Simulation summary

Formula & Space group & Method & Rashba contribution to the spin texture at the conduction band edge (HSE06) [%] & ΔE$_{valley}$ (VBM, HSE06) [meV] & HSE06 lowest direct band gap minus fundamental band gap, both including spin–orbit coupling [eV] \\
\hline
Al$_{3}$Li$_{3}$K$_{6}$Sb$_{2}$As$_{4}$ & Ibam & HSE06 with spin-orbit coupling & 0.00 & 0.000 & 0.00 \\
K6Na3Al3Sb2As4 & Ibam & HSE06 with spin-orbit coupling & 0.00 & 0.000 & 0.09 \\
ThIn$_{2}$I$_{6}$ & P2$_{1}$/c & HSE06 with spin-orbit coupling & 0.00 & 0.000 & 0.07 \\